At the PET-OMAD-S (machine-learned potential) level, NbO in Pm$\bar{3}$m (under uniaxial strain of -1.5% in the [111] direction) shows a strain energy per atom of 2.145 meV atom⁻¹ and a longitudinal stress in uniaxial tension (+) or compression (−) of -3.645 GPa.
According to PET-MAD-S 1.6 (machine-learned potential), PtP in R$\bar{3}$m (-4.5% isotropic strain within the (0001) plane) has a strain energy per atom of 35.09 meV atom⁻¹ and an average in-plane stress (σ$_{xx}$ + σ$_{yy}$)/2 (tensile > 0) of -6.359 GPa.
According to r2SCAN, B2 CsBr (-2.4% isotropic strain within the (110) plane) has a strain energy per atom of 5.388 meV atom⁻¹ and an average in-plane stress (σ$_{xx}$ + σ$_{yy}$)/2 (tensile > 0) of -0.889 GPa.
At the r2SCAN level, beta-Ge3N4 in P63/m (+1.2% shear strain between [1-100] and [11-20]) shows a strain energy per atom of 0.470 meV atom⁻¹ and a shear stress of 0.984 GPa.
According to PET-MAD-S 1.6 (machine-learned potential), Ag$_2$Mo$_2$O$_7$ in P$\bar{1}$ (-2% isotropic strain within the (100) plane) has a strain energy per atom of 2.704 meV atom⁻¹ and an average in-plane stress (σ$_{xx}$ + σ$_{yy}$)/2 (tensile > 0) of -1.639 GPa.
According to CHGNet 0.3.0 (machine-learned potential), 9R perovskite BaSiO$_3$ (-1.5% isotropic strain within the (0001) plane) has a strain energy per atom of 5.398 meV atom⁻¹ and an average in-plane stress (σ$_{xx}$ + σ$_{yy}$)/2 (tensile > 0) of -4.878 GPa.
At the MACE-MPA-0+D3(BJ) (machine-learned potential) level, ScGaAlN$_3$ in P3m1 (+1.8% shear, axes [0001] and [11$\bar{2}$0]) shows a strain energy per atom of 1.045 meV atom⁻¹ and a shear stress of 1.917 GPa.
According to PET-OMat-S (machine-learned potential), Fe5Al3 in Cmmm (+1.5% uniaxial strain along [001]) has a strain energy per atom of 1.662 meV atom⁻¹ and a longitudinal stress in uniaxial tension (+) or compression (−) of 3.072 GPa.